First-principles data

At the HSE06 with spin-orbit coupling level, Ga2AlN3 in Cmc21 shows a difference between the minimum direct gap and the fundamental gap (HSE06+SOC) of 0.00 eV, an overall uniaxial spin fraction at the valence band maximum in HSE06 of 87 %, a ΔE_valley (VBM, HSE06) of 0.000 meV, a Rashba-like share of the spin pattern at the bottom of the conduction band (HSE06 hybrid functional) of 0.00 % and a Rashba contribution to the spin texture at the valence band edge (HSE06) of 63 %.
At the HSE06 with spin-orbit coupling level, Tl3S2 in Pm shows a difference between the minimum direct gap and the fundamental gap (HSE06+SOC) of 0.48 eV, a ΔE_valley (VBM, HSE06) of 0.000 meV and a Rashba-like share of the spin pattern at the bottom of the conduction band (HSE06 hybrid functional) of 85 %.